2×2 Ga adatom structure of clean GaN(0001̄), neutral Y atom on Ga's site, cell cross-section 1.05 nm² parallel to the surface | rev-vdW-DF2//r2SCAN+rVV10 (remark: r2SCAN+rVV10 missed its lab check) | segregation energy from the sixth atomic layer to an adatom's place (negative if favourable) -2.60 eV | segregation energy from the sixth atomic layer to the second atomic layer (negative if favourable) -2.11 eV | segregation energy from the sixth atomic layer to the fourth atomic layer (negative if favourable) -0.10 eV
reaction Ru(tmm)(CO)* → Ru(CO)* + tmm* on Al/Ru-terminated RuAl(110), tmm: trimethylenemethane | harmonic transition-state theory on RPBE//rev-vdW-DF2 (remark: no saddle, and the path may rise further) | log10 of the forward rate constant in s⁻¹ (200 °C) 4.4 | log10 of the forward rate constant in s⁻¹ (300 °C) 5.8 | log10 of the forward rate constant in s⁻¹ (400 °C) 6.9 | log10 of the backward rate constant in s⁻¹ (300 °C, per site at unit coverages) 12.6
amorphous In-Ga oxide (In:Ga = 1:2), O atom (bonded to 2 In and 2 Ga; 2.64 Å from the defect) at an O vacancy (charge +2; the missing O was bonded to 3 In and 1 Ga; nearest metals In at 2.3 Å, In at 2.3 Å, Ga at 2.5 Å, In at 2.9 Å and Ga at 3.6 Å) | r²SCAN (remark: not checked against measurements; a learned potential made the glass; includes a lasting rearrangement of the glass; without the cell's charged background, about 0.2 eV higher per unit of positive charge; with the core hole its sign may differ) | initial-state O 1s binding-energy shift (relative to its element's mean in the defect-free film) 0.41 eV | initial-state O 1s binding-energy shift (relative to the same atom without the defect) -0.07 eV
rutile TiO2 (P42/mnm), Re on Ti's site, net spin 1 μB at charge +2 and 2 μB at charge +1, in a metastable form at charge +1 | HSE (remark: depends on the cell's size; such barriers missed their lab check, and real ones can be far lower) | Marcus capture barrier (electron capture at charge +2) 0.03 eV
rutile SnO₂ (P4₂/mnm), Au on the Sn site, spin magnetic moments of 0 and 1 μB in charge states +1 and 0, respectively | HSE06 + one-dimensional multiphonon theory (remark: the carrier changes its orbital on the way; other routes probably dominate; such values missed their lab check badly, and real capture can be far faster) | direct multiphonon capture cross-section at 300 K (hole capture at charge 0) 4.4e-21 cm² | direct multiphonon capture cross-section at 150 K (hole capture at charge 0) 3.1e-21 cm² | direct multiphonon capture cross-section at 450 K (hole capture at charge 0) 7.1e-21 cm² | direct multiphonon capture coefficient at 300 K (hole capture at charge 0) 4.4e-14 cm³/s | activation energy of the capture cross-section near 300 K (hole capture at charge 0) 0.03 eV
monoclinic HfO₂(001) film on an amorphous SiO₂ substrate, O vacancy (charge -2; 2.5 Å into the monoclinic HfO2 from the interface; nearest its centre are Hf at 1.8 Å, Hf at 2.0 Å and Hf at 2.2 Å) in a stack | PBEsol on HSE06 geometries (remark: atoms' shifts narrowly missed their lab check; one small model of the interface) | initial-state Hf 4f binding-energy shift caused by the defect (one atom 1.8 Å from the defect's centre) -1.37 eV | initial-state Hf 4f binding-energy shift caused by the defect (one atom 2.0 Å from the defect's centre) -1.28 eV | initial-state Hf 4f binding-energy shift caused by the defect (one atom 2.2 Å from the defect's centre) -1.03 eV | initial-state Hf 4f binding-energy shift caused by the defect (one atom 2.3 Å from the defect's centre) -0.59 eV | initial-state O 1s binding-energy shift caused by the defect (one atom 2.5 Å from the defect's centre) -0.43 eV | initial-state O 1s binding-energy shift caused by the defect (mean over 2 atoms 2.6 Å from the defect's centre, the lower in value of 2 sorts there) -0.43 eV
CH₂CCH on the (100) surface of rhodium | optB88-vdW//rev-vdW-DF2 (remark: the same calculation in rev-vdW-DF2 missed its lab check) | formation energy (against CH4(g) and H2(g)) 2.15 eV
grain-boundary diffusion of H along the Σ11 (113)[11̄0] symmetric tilt boundary of fcc Au | RPBE (remark: the same calculation in r2SCAN missed its lab check) | energy of the substitutional H above the most stable state of H there 0.22 eV | energy of the interstitial H above the most stable state of H there 0.00 eV
ZnO, complex of Ag on the Zn site and Mg on the Zn site, charge -1, atom: Mg with 4 O at 1.91 to 1.96 Å, part of the defect | HSE06 ΔSCF on r2SCAN geometries (remark: such values missed their lab check, which had only other elements; the frozen core may make Mg's shifts 10 to 20% too large) | core-level Mg 2p binding-energy shift (relative to Mg on Zn's site at charge 0) -0.56 eV
Ge, complex of substitutional In and a vacancy, spin magnetic moments of 1 and 0 μB in charge states -2 and -3, respectively | HISS (remark: it has rearranged away from the named sites) | mass-weighted displacement ΔQ between the charge states (-2/-3) 0.85 amu^½ Å | largest displacement of an atom between the charge states (-2/-3) 0.03 Å
interstitial H near the a-HfO₂/a-Al₂O₃ interface, amorphous HfO₂ layer, 5.8 Å away from interface 1, bonded to 1 oxygen when the charge is +1 and to 3 hafnium when it is -1 | HSE (remark: one site in one model; its depth differs with its charge) | net spin moment (charge state -1) 0.00 μB | length of the H atom's shortest bond, to Hf (charge state -1) 2.058 Å | intrinsic atomic orbital (IAO) charge of the H atom (charge state -1) -0.29 e
NbB2 (P6/mmm), Pd migration by the interstitial mechanism | r²SCAN (remark: not checked against measurements; the ideal crystal is unstable in this method) | migration barrier (within the (001) plane) 3.69 eV | upper bound on the migration barrier (in all three dimensions) 3.78 eV | solution energy at the highest saddle (against bulk Pd) 10.48 eV | energy of the true interstitial above the lowest form, where it takes a host atom's site 3.57 eV | migration barrier as a true interstitial, never resting on a host atom's site 0.13 eV